Calculations on a Li substitutional on Cd in Ag₂CdGeS₄ in #31 with hybrid DFT (HSE06) yield a (0/−1) acceptor level above the valence band of 0.11 eV and a (0/−1) acceptor level below the conduction band of 1.65 eV.
With hybrid DFT (HSE06), we obtain for interstitial H in Lu2O3 in Ia-3 a (+1/−1) transition level above the valence band of 3.37 eV and a (+1/−1) transition level below the conduction band of 1.99 eV.
Calculations on CdS₅Zn₄(112̄0) surface in #156 (outermost layer CdS5Zn4, subsurface CdS5Zn4, from the bulk band edges) with hybrid DFT (HSE06) yield an EA of 3.8 eV.
With r2SCAN+rVV10, we obtain for Pb₇SnTe₈(311) surface in #225 (outermost layer 2 Pb (out of Pb₃Sn), subsurface half a plane of Te, half a plane of Pb and 4 Te, from the bulk band edges) an EA of 3.4 eV.
Calculations on BaF₄OV(010) surface in #43 (outermost layer F, subsurface OF) with r2SCAN+U yield a theoretical band gap at the surface of 2.21 eV.
Calculations on a vacancy on the Cd sublattice in AgAlCd₂Te₄ in #121 (growth conditions giving the lowest defect formation energy) with r2SCAN+rVV10 with HSE06 band edges (remark: further charges may be stable) yield a defect formation energy ΔHD,q (q = +3, EF = EV) of 2.43 eV, a defect formation energy ΔHD,q (q = +2, EF = EV) of 2.22 eV, a defect formation energy ΔHD,q (q = +1, EF = EV) of 2.06 eV, a defect formation energy ΔHD,q (q = 0, EF = EV) of 1.88 eV, a defect formation energy ΔHD,q (q = -1, EF = EV) of 2.09 eV and a defect formation energy ΔHD,q (q = -2, EF = EV) of 2.49 eV.
With DFT (r2SCAN), we obtain for the (001) surface of YCo2Al10 in Cmcm (ending in Al over Al and Co2Al2) an E_vac − EF of 4.3 eV.
Calculations on Al on Cu's site in delafossite CuAlO2 in R-3m (in the growth that favours it most) with r2SCAN with HSE06 band edges yield a ΔHf (EF = E_VBM + Eg/2) of 5.41 eV.
With DFT (r2SCAN), we obtain for arsenic dissolved at low concentration in Ge₃Sn in #115 (remark: it replaces Ge) a solution energy referenced to the solute chemical potential at saturation of 0.43 eV and a volume difference relative to the pure host of 7.7 Å³ per solute atom.
With DFT (r2SCAN), we obtain for a random solid solution of Cu₂ZnGeS₂Se₂ in #121 a ΔE_mix of 7.7 meV/atom, an Ω (regular solution model) of 0.062 eV per shared site, a density of 5.03 g/cc and a departure of the cell volume from Vegard's law (positive if larger) of -0.1 %.
Calculations on tetragonal Cl₅CsPb₂(102) surface (outermost layer Pb, subsurface 2 Cl, from the bulk band edges) with hybrid DFT (HSE06) yield an EA of 2.2 eV.
Calculations on Br₃Ca₂Cl in #12 with r2SCAN+rVV10 yield a convex hull distance ΔE_hull of 10 meV/atom, a cohesive energy (E_coh) of 4.11 eV/atom and a density of 3.18 g/cc.
Calculations on a vacancy on the P sublattice in cubic Mg₃P₂ (crystallographic site 8a located at 0, 0, 0) with r2SCAN with HSE06 band edges yield an unpaired-spin count for q = +3 of 0.00, an unpaired-spin count for q = +2 of 1, an unpaired-spin count for q = +1 of 0.00 and an unpaired-spin count for q = 0 of 1.
Calculations on Bi at a substitutional site in diamond-cubic Ge with DD-RSH-CAM yield a (+1/0) donor level above the valence band of 0.69 eV and a (+1/0) donor level below the conduction band of 0.00 eV. Experiment gives Ge (Fd-3m) a defect level below the conduction band of 0.012 eV (for Bi, donor) and a defect level below the conduction band of 12.75 meV (for Bi, donor, ground state 1s(A1), infrared absorption or photoconductivity).
Calculations on a N substitutional on O in O₁₂WY₆ in #148 (18f site at (0.04, 0.18, 0.89)) with r2SCAN with HSE06 band edges yield an unpaired-spin count for q = +3 of 0.00, an unpaired-spin count for q = +2 of 1, an unpaired-spin count for q = +1 of 0.00 and an unpaired-spin count for q = -1 of 0.00.
With DFT (r2SCAN), we obtain for cubic HfO₇V₂ in #205 a formation energy of -2.9 eV/atom.